First-principles data

compound, space group, system, theory, remark, result
N at the bcc Mo Σ9 (221)[1-10] symmetric tilt GB, -, one solute atom per 0.89 nm², RPBE, the same calculation in r2SCAN missed its lab check, "segregation energy at the most stable site, relative to an interstitial site in bulk Mo (negative = favorable segregation) -2.21 eV"
"surface of dried amorphous SiO2, with exposed Si atoms under strain and 1.4 free OH per square nanometre", -, "C atom (bonded to 3 H and C) of intact adsorbed BuPO3H2, coverage 0.69 per nm²", r2SCAN ΔSCF on r2SCAN+rVV10 geometries, "not checked against measurements; one small patch, and a learned potential made the glass; the surface is metastable, as it has a lower form; at best metastable, as a reacted form is lower", core-level C 1s binding-energy shift (relative to C bonded to 3 H and C in gaseous BuPO3H2) 0.21 eV; initial-state part of the C 1s shift (relative to C bonded to 3 H and C in gaseous BuPO3H2) 0.72 eV; final-state (screening) part of the C 1s shift (relative to C bonded to 3 H and C in gaseous BuPO3H2) -0.51 eV
unsupported (112) thin film of I41/amd anatase TiO2 with a thickness of 6 metal-atom layers, -, with 3 H2O taken up on each face per 29 Å² cell, r2SCAN+rVV10, not checked against measurements, average Bader charge on surface H2O species coordinated to 1 metal atom 0.01 e
gas-phase ion-pair dissociation e⁻ + HSO2 → SO2⁺ + H⁻ + e⁻, -, -, PBE0-D3(BJ)//ωB97X-D3(BJ), not checked against measurements, reaction threshold energy from thermochemistry at 0 K 12.57 eV
amorphous InGaZnO4, -, "O atom (bonded to 1 In and 2 Zn at 1.88 to 2.07 Å), defect-free, quenched sample 5", LAK on r2SCAN geometries, such values missed their lab check; a learned potential made the glass, NQCC C_Q for ¹⁷O 2.50 MHz
pseudomorphically strained Rh thin film on an adsorbate-free ZrN(100) substrate, -, 2 monolayers, r2SCAN+rVV10, -, "workfunction 4.56 eV; closest film–substrate contact to N, first film layer 2.10 Å; Bader charge per atom in the first layer -0.24 e; magnitude of the topmost atomic layer's Hirshfeld magnetic moment per atom (spin only) 1.44 Bohr magnetons; top-layer εd relative to EF -1.64 eV"
HfZrO4, Pc, "C on O's site, polar orthorhombic phase, Hf and Zr in alternate (001) planes, charge -2, at a 4-fold site of O, C1 symmetry", HSE06 at r2SCAN's lattice, -, average distance between the defect C atom and 2 neighboring Hf atoms 2.112 Å
interstitial H near the interface of amorphous Al2O3 on amorphous SiO2, -, "1.5 Å into the amorphous SiO2 from interface 2, bonded to 1 O at charge +1, bonded to 1 Al at charge -1", HSE06, one site in one model, "net spin polarization N↑ − N↓ in charge state +1 0.00 Bohr magnetons; shortest bond distance from the H atom, to a neighbouring O, charge state +1 0.977 Å; IAO-based partial atomic charge on H at total charge +1 0.42 e"
"lanthanum-doped zinc blende AlN, 25 at.% on the cation sublattice", -, "stress-free, one quasi-random Al36La12N48 cell", HSE06 on r2SCAN+rVV10 geometries, not checked against measurements, relative energy (wurtzite phase = 0) -58.7 meV per formula unit
an adlayer of CH on Ru(10-15), -, 1.35 nm² cell, rev-vdW-DF2, -, "average formation energy per adsorbate at a coverage of 13.3 nm⁻², relative to gas-phase CH4 and H2 0.88 eV; average formation energy per adsorbate at a coverage of 14.8 nm⁻², relative to gas-phase CH4 and H2 1.04 eV"
Na + Hf system (two neutral atoms in free space), -, "lowest electronic state found, relative to the separate atoms", scalar-relativistic MP2, not checked against measurements, pair interaction energy at an interatomic distance of 0.25 Å 7561.7 eV; pair interaction energy at an interatomic distance of 0.3 Å 4840.6 eV; pair interaction energy at an interatomic distance of 0.35 Å 3201.7 eV; pair interaction energy at an interatomic distance of 0.4 Å 2206.9 eV; pair interaction energy at an interatomic distance of 0.45 Å 1572.1 eV; pair interaction energy at an interatomic distance of 0.5 Å 1142.7 eV
polar Pca2₁ ZrO2 with cation-site fractions of 12.5% Y and 6.25% W, -, "stress-free, one quasi-random Zr26Y4W2O64 cell", r2SCAN+rVV10, -, density 6.202 g/cc; effective polar phonon frequency ω_eff 292 cm⁻¹
zinc blende GeSi, No. 216, "Se-for-Ge substitution, ordered model, charge +1, 1 unpaired electron, no free-carrier scattering, 1e20 defects/cm³", HSE06 (partly with r2SCAN force constants) + T-matrix and Boltzmann transport, "the same calculation in r2SCAN missed its lab check on dopants that give free carriers; leaves out scattering by the defect's spin or reorientation; from a small supercell, whose images affect the defect strongly; the real, disordered material conducts heat much less well", lattice thermal conductivity at room temperature with defect scattering from the mass difference only 131 W m-1 K-1; LTC at room temperature with the defect modelled solely by changes in interatomic force constants 43.1 W m-1 K-1
zero-bias MIM junction of FE ZrO2(001) (Pca2_1) with W(110) on both sides, -, "4 cation planes thick, bcc W strained to fit the film, abrupt single-domain model, polarization counted from cubic fluorite, planes counted from the interface that the polarization points away from", r2SCAN+rVV10, not checked against measurements, "avg. cation Bader charge, cation plane no. 1 2.47 e; avg. cation Bader charge, cation plane no. 2 2.68 e; avg. cation Bader charge, cation plane no. 3 2.67 e; avg. cation Bader charge, cation plane no. 4 2.28 e"
N on O's site in amorphous In-Zn oxide (In:Zn = 1:1), -, "at an O site originally bonded to Zn at 1.87 Å, Zn at 1.95 Å, In at 2.03 Å, Fermi level at the conduction band minimum, against ½N2 and ½O2", HISS, "a learned potential made the glass; not checked against measurements, and a related check on crystals missed; a single hole may be bound too weakly; one site in one model", "defect formation energy, q = 0 4.45 eV"
SiC (silicon carbide), No. 186, "Si vacancy in the core of the Si-core 30° partial of Shockley type on the basal plane, 4H polytype, Burgers vector 1/3⟨1-100⟩, line along ⟨11-20⟩, glide plane (0001), core structure: glide set, with its core atoms paired along the line, one defect per 12.3 Å of line", r²SCAN, a neighbour fills the vacancy at the core or in the bulk, "distance of the lowest-energy site from the dislocation core centre, charge state +1 1.7 Å"
Ca-Zn compound CaZn2, No. 194, r2SCAN structure, r2SCAN + Boltzmann transport with a constant relaxation time, this method missed its lab check on Hall coefficients for a constant mean free path, "normal Hall coefficient at 295 K (low field along a, negative for n-type conduction) 1.19 ×10⁻¹⁰ m³/C; low-field ordinary Hall coefficient RH at 295 K for B ∥ c 1.83 ×10⁻¹⁰ m³/C; directionally averaged low-field Hall coefficient R0 at T = 295 K 1.41 ×10⁻¹⁰ m³/C"
cyclo[CH2CH2CH2CH2CHCH] adsorbed on Si/Ti-terminated C54-TiSi2(131) (axes a < b < c), -, -, detailed balance with unit sticking on r2SCAN+rVV10//rev-vdW-DF2, the same calculation in rev-vdW-DF2 missed its lab check on binding energies, log10 of the desorption rate constant in s⁻¹ at 200 °C 4.9; log10 of the desorption rate constant in s⁻¹ at 300 °C 7.1; log10 of the desorption rate constant in s⁻¹ at 400 °C 8.7
a-Al2O3/a-InGaZnO4 interface with a nearby oxygen vacancy, -, 1.4 Å into the amorphous Al2O3 from interface 2, TASK, one site in one model; a metastable level in HSE06; the same calculation in HSE06 missed its lab check, "E(+1/0) − EV, with EV of amorphous InGaZnO4 1.70 eV"
diamond cubic silicon, -, "Sn–Fe defect pair (Sn_Si–Fe_i), charge +1, spin 3/2, about C2v symmetry, nucleus: Si with 4 Si at 2.35 to 2.36 Å, 4.55 Å from the atom with the most spin, mean of 2 alike", HSE06, the isotropic part lacks core polarization, ²⁹Si a_iso -2.88 MHz; A_dip(²⁹Si) (A∥ = A_iso + 2A_dip) -0.35 MHz
the gas-phase dissociative ionization e⁻ + GeMe2(vinyl) → GeMe(vinyl)⁺ + CH3 + 2 e⁻, -, -, B2GP-PLYP-D3(BJ)//ωB97X-D3(BJ), not checked against measurements, reaction threshold energy from thermochemistry at 0 K 9.75 eV
amorphous In-Ga-Zn oxide (In:Ga:Zn = 2:2:1), -, "Ga atom (bonded to 4 O at 1.80 to 1.89 Å) (the lower in coupling of 2 such), defect-free, quenched sample 2", r2SCAN with semicore states, such values missed their lab check; a learned potential made the glass, ⁷¹Ga quadrupolar coupling constant C_Q -26.4 MHz
gaseous Ir(CO)2(NO), -, name: dicarbonyl(nitrosyl)iridium, ωB97M-V without VV10//ωB97X-D3(BJ), -, permanent dipole moment 0.53 D
polar orthorhombic (Pca21) ZrO2 with Co on 9.38% of the cation sites and compensating vacancies on 4.69% of the O sites, -, "stress-free, one quasi-random Zr29Co3O61 cell", HSE06, not checked against measurements, K_VRH 197 GPa; VRH shear modulus 86 GPa
solid Pr(C5HMe4)3 (C5HMe4 has SMILES Cc1c(C)c(C)[cH-]c1C), -, "molecular crystal, space group R-3, 2 formula units per primitive cell", rev-vdW-DF2, this method missed its lab check on differences between like compounds, zero-point energy change on sublimation -3.6 kJ mol⁻¹
"the aqueous conversion of [Ga(HS)(H2O)5]²⁺ (octahedral, singlet) to [Ga(HS)(H2O)4]²⁺ (trigonal bipyramidal, singlet)", -, "balanced by liquid water; ligand, in any protonation state: sulfide", r2SCAN-D4/SMD//B3LYP-D4 with no outer waters, not checked against measurements, standard ΔG at 25 °C 22.4 kJ mol⁻¹
gaseous SnMeBr, -, name: bromo(methyl)tin, ωB97X-D3(BJ), -, Sn-C internuclear distance 2.164 Å; Sn-Br internuclear distance 2.509 Å; Br–Sn–C angle 94 degrees
bare TiN(100), -, "reaction WCl5 → WCl4* + Cl* at a full inhibitor layer of aniline (bound by aniline → C6H6N* + ½ H2; 4.5 per nm²), less one molecule per cell,, 1.78 nm² cell", r2SCAN+rVV10, not checked against measurements, reaction energy from the separated reactants to the adsorbed products -4.14 eV
BN, F-43m, "interstitial Si, with the pure elements as reservoirs", HSE06, a lower state may be missing; the guest may have taken a host atom's site; not checked against measurements, defect formation energy E^f for a mid-gap Fermi level 13.19 eV; most stable charge state with the Fermi level at midgap 0.00 e; formation energy at the VBM for charge state +2 7.53 eV; formation energy at the VBM for charge state 0 13.19 eV
clean NiAl(110) surface, -, "Si atom (in CH3Cl2Si; bonded to C and 2 Cl, and to Ni of the surface) of reacted SiMeCl3 (split into CH3Cl2Si (on Ni) and Cl (on Al and Ni)), coverage 1.08 per nm²", RPBE ΔSCF on r2SCAN+rVV10 geometries, "its lab check passed, but had no case like this; other products may be lower", "Si 2p3/2 binding energy (referenced to the Fermi level, calibrated to one measured line) 101.03 eV"
Ge(110) with a monolayer of H (one on each outermost Ge atom), -, "etch step (*Ge)(*GeH)2GeF + HF(g) + NH3(g) → (*Ge)(*GeH)GeF2 + *GeH2 + NH3(g) (HF breaking the Ge-Ge chain bond, with NH3 as the proton's relay), 1.36 nm² cell", rev-vdW-DF2//r2SCAN+rVV10, r2SCAN+rVV10 missed its lab check on barriers, energy barrier from the adsorbed reactants to the transition state 2.07 eV; energy of the transition state with respect to the infinitely separated reactants 1.11 eV; activation energy of the reverse reaction starting from the adsorbed products 0.81 eV
amorphous TaB2 with one Ta atom replaced by Rh, -, mean over sites, r²SCAN, a learned potential made the glass, q_Bader(Rh) -0.32 e; Bader region volume of the Rh atom 14.9 Å^3; Rh magnetic moment 0.0 Bohr magnetons; nearest-neighbour distance from Rh 2.10 Å